At the r2SCAN level, Pt7Mn3 (Cmmm) shows a heat of formation of -0.6 eV atom⁻¹.
According to r2SCAN+U, FeKP2O7 (P2_1/c) has a maximum local magnetic moment of 4.06 μB, a saturation magnetisation μ_0M_s of 0.00 T and a lowest energy among non-FM spin configurations, referenced to FM of -13 meV per magnetic atom.
According to r2SCAN+U, NiBi2O6 (P4_2/mnm) has a D_calc of 8.38 g/cm^3 and a decomposition energy (negative if stable) of 13 meV atom⁻¹.
At the r2SCAN level, Al4CoGd (150) (Cmcm) shows an E_surf of 1.6 J/m².
According to HSE06, Li2SbSe3 (P-1) has a computed E_g of 2.0 eV.
At the r2SCAN+U level, NiTeO3 (Pnma) shows a largest altermagnetic band splitting of 0.11 eV, an average AM spin splitting of 0.029 eV and an energy of the lowest non-altermagnetic order relative to the lowest altermagnetic order of 3.0 meV per magnetic atom.
According to r2SCAN+U, Cr5Sr5O14 (R-3m) has a heat of formation of -2.7 eV atom⁻¹.
According to r2SCAN+rVV10, ScBa2Cl7 (P2_1) has a modulus of rigidity (G) of 10 GPa and an E of 28 GPa.
According to the RPA on two polymorphs (on r2SCAN's orbitals), diaspore (AlO2H) (Pnma) has a RPA energy relative to the other polymorph of -6 meV atom⁻¹.
According to r2SCAN, Cu2CsSb2 (C2/m) (non-spin-polarized) has an atomic volume of 28 Å³ per atom.
According to r2SCAN+U, Sn3Ni3Li4Sb2O16 (Cm) has a heat of formation of -1.8 eV atom⁻¹.
According to HSE06, Zn2K4Rb2O5 (P4_2/mnm) has a computed smallest valence-to-conduction band separation at the same k-point of 2.94 eV.
At the r2SCAN level, CuTi3O (Cmcm) shows a D_calc of 5.71 g/cm^3, a decomposition energy (negative if stable) of 27 meV atom⁻¹, a cohesive energy of the solid of 5.39 eV atom⁻¹ and an electronic DOS g(E_F) of 0.74 per eV per atom.
At the r2SCAN level, GdLaO2 (I4_1/amd) shows a net spin moment of 0.0 Bohr magnetons per atom.
At the r2SCAN level, MgIn2GeN4 (Pc) shows an atomic volume of 14 Å³ per atom.
At the r2SCAN level, AlNaK2O3 (11-1) (C2/m) shows a VBM depth below vacuum of 3.5 eV.
At the r2SCAN level, spinel MnLu2Se4 shows an atomic volume of 26 Å³ per atom.
According to r2SCAN, MnAl3 (I4/mmm) has a modulus of rigidity (G) of 72 GPa and an E of 166 GPa.
At the r2SCAN level, HfTa5Mo6 (Immm) shows a modulus of rigidity (G) of 63 GPa and an E of 172 GPa.
According to r2SCAN, CoWB (Pnma) has a compression modulus of 357 GPa.
According to AFQMC on cohesion (with the RPA's size correction), AlGa2N3 (Imm2) has an AFQMC cohesive energy of 4.99 eV atom⁻¹ and a fraction of the cohesive energy due to electron correlation of 41 %.
According to r2SCAN, ordered TiGe0.125Si0.875 (P-1) has a D_calc of 4.55 g/cm^3, a decomposition energy (negative if stable) of 8 meV atom⁻¹, a cohesive energy of the solid of 5.40 eV atom⁻¹ and an electronic DOS g(E_F) of 0.24 per eV per atom.
At the Boltzmann equation in PET-MAD, on a structure that the potential relaxed and DFT didn't level, NiTi3C (Cmcm) (temperature: 300) (remark: without scattering by electrons; metallic, and in good metals electrons carry most of the heat; the lattice part leaves out scattering by electrons, so may be too high) shows a Tr(κ_L)/3 at 300 K (BTE, ML interatomic potential) of 12.50 W/(m·K), a largest eigenvalue of the κ_l tensor at 300 K (MLIP + BTE) of 15.83 W/(m·K), a lattice thermal conductivity along the least conductive direction at 300 K (BTE, machine-learned potential) of 8.52 W/(m·K), a lattice thermal conductivity anisotropy ratio κ_max/κ_min at 300 K (BTE, machine-learned potential) of 1.86, a Tr(κ_L)/3 of the isotope-pure crystal at 300 K from the phonon Boltzmann equation with an ML interatomic potential of 13.42 W/(m·K) and a κ_ph(300 K) along a from Boltzmann transport with a machine-learned force field of 15.83 W/(m·K).
According to r2SCAN, Mg6SiO8 (Fm-3m) has a D_calc of 3.50 g/cm^3, a decomposition energy (negative if stable) of 45 meV atom⁻¹ and a cohesive energy of the solid of 5.49 eV atom⁻¹.